crystal & symmetry & system & method & remark & result \\
\hline
Sn2SiGe5C2 & Cm & +1% (001) biaxial strain & r2SCAN & - & unit-cell parameter a 12.64 Å; b-axis length 3.812 Å; lattice parameter c 9.460 Å; theoretical density 5.457 g cm⁻³; average distance from each atom to its closest neighbor 2.220 Å; distance from tin to the closest atom in its first coordination shell 2.261 Å \\
In2Al2BP5 & Cm & -2.4% (010) biaxial strain & HSE06 & - & longest B–neighbour distance in the first coordination sphere 2.198 Å; lattice strain perpendicular to the (010) planes 1.758 % \\
AgCuHgSiS4 & I-4 & - & r2SCAN50 & - & calculated min. direct gap 4.194 eV \\
VPd3 & Pm-3m & +4.5% uniaxial strain along [001], other dimensions held & r2SCAN+SOC & doubtful: the cells may be in different spin or electronic states, so their differences needn't come from the stated change & electronic DOS in a window of about ±0.2 eV centered on the Fermi energy 1.114 states/eV per atom; maximum site-projected spin moment 1.752 Bohr magnetons \\
Pd3NiSn2Sb6 & R-3 & +1% (10-10) biaxial strain & BEEF-vdW & - & electronic DOS in a window of about ±0.4 eV centered on the Fermi energy 0.439 states/eV per atom \\
Ba3Al2O6 & I4/mmm & - & r2SCAN+D3(BJ) & - & directional harmonic mean hole mass ⟨1/mh*⟩⁻¹ 1.151 m_e \\
Au8Mg3 & C2/m & - & PET-OMat-S (machine-learned potential) & without LO-TO splitting & highest optical phonon frequency at Γ 246 cm-1 \\
LiAu5 & P2/m & - & BEEF-vdW & - & electronic DOS in a window of about ±0.2 eV centered on the Fermi energy 0.259 states/eV per atom \\
V3C & Cmcm & - & PBEsol & - & electronic DOS in a window of about ±0.2 eV centered on the Fermi energy 0.542 states/eV per atom \\
MgYRh2Ga2 & P-3m1 & - & LDA & - & electronic DOS in a window of about ±0.2 eV centered on the Fermi energy 0.326 states/eV per atom \\
PtTaSe4 & C2/m & - & r2SCAN+rVV10 & - & average volume per atom 22.9 A^3/atom \\
HfSn3O8 & P2 & under 6 GPa & mBJ & doubtful & directional harmonic mean hole mass ⟨1/mh*⟩⁻¹ 2.815 m_e \\
Sc5Pt4Zn & P4/mmm & - & r2SCAN & - & calculated bandgap 0.00 eV \\
Ag10Au2In3Ga & Pmmm & - & MACE-MPA-0 (machine-learned potential) & without LO-TO splitting & highest optical phonon frequency at Γ 146 cm-1 \\
Fe2Ga2Te5 & P-3m1 & - & rVV10 & not the ground state & electronic DOS in a window of about ±0.2 eV centered on the Fermi energy 1.079 states/eV per atom; spin polarisation near the Fermi level -65.58 %; maximum site-projected spin moment 2.632 Bohr magnetons \\
IrCo3Al4 & P4/mmm & - & LDA & - & electronic DOS in a window of about ±0.2 eV centered on the Fermi energy 0.469 states/eV per atom \\